Computed values

Q: What does DFT-PBEsol give for Ge substituting for Si (site 7 of 8) in RuCoNi6Si8 (Pm) (1 in 16)?
A: The D(E) averaged from about 0.4 eV below to about 0.4 eV above EF is 0.296 states/eV per atom.

Q: What does SOGGA give for Sc on the Zr site in HfZrCu2Sn4 intermetallic (P4mm, no. 99) (substitution level 1/4)?
A: The D(E) averaged from about 0.4 eV below to about 0.4 eV above EF is 0.424 states/eV per atom.

Task: estimate the TM result for a neutral C vacancy (site 3 of 3) in C3 Hf1 N3 Ti5 (P4mm, no. 99) (supercell size: 48 atoms).
Answer: D(E) averaged from about 0.4 eV below to about 0.4 eV above EF 0.331 states/eV per atom

Task: estimate the DFT (r2SCAN) result for P on the N site (site 4 of 4) in ZrTi2N3 (zirconium titanium nitride) (P-3m1, no. 164) (substitution level 1/24).
Answer: D(E) averaged from about 0.4 eV below to about 0.4 eV above EF 0.386 states/eV per atom

Q: What does TASK give for MnCrGa intermetallic (Fmm2, no. 42)?
A: The D(E) averaged from about 0.4 eV below to about 0.4 eV above EF is 0.646 states/eV per atom.

Q: What does hybrid DFT (HSE06) give for HfZr2W3N6 (hafnium zirconium tungsten nitride) (P3, no. 143)?
A: The D(E) averaged from about 0.4 eV below to about 0.4 eV above EF is 0.113 states/eV per atom.

Q: What does DFT (r2SCAN) give for TiIr2Cu intermetallic (P4/mmm, no. 123)?
A: The D(E) averaged from about 0.4 eV below to about 0.4 eV above EF is 0.715 states/eV per atom.

Q: What does DFT (LDA) give for TaNbAl2F10 (tantalum niobium aluminum fluoride) (C2/m, no. 12) (remark: doubtful: the cells may differ in a second way, such as a distortion that only some of them made, so their differences needn't come from the stated change)?
A: The D(E) averaged from about 0.4 eV below to about 0.4 eV above EF is 0.897 states/eV per atom.

Task: estimate the DFT-PBEsol result for Nb on the Zr site in HfZrO (hafnium zirconium oxide) (P2_1/c, no. 14) (substitution level 1/8).
Answer: D(E) averaged from about 0.4 eV below to about 0.4 eV above EF 0.396 states/eV per atom

Task: estimate the WC result for As on the Cu site in NiAs-type SnCu (As doping level: 25%).
Answer: D(E) averaged from about 0.4 eV below to about 0.4 eV above EF 0.408 states/eV per atom

Q: What does DFT-PBEsol give for a neutral Zr vacancy in Sc2ZrGaN (scandium zirconium gallium nitride) (P4/mmm, no. 123) (supercell size: 30 atoms)?
A: The D(E) averaged from about 0.4 eV below to about 0.4 eV above EF is 0.490 states/eV per atom.

Task: estimate the hybrid DFT (HSE06) result for TiMo intermetallic (Pm-3m, no. 221).
Answer: D(E) averaged from about 0.4 eV below to about 0.4 eV above EF 1.323 states/eV per atom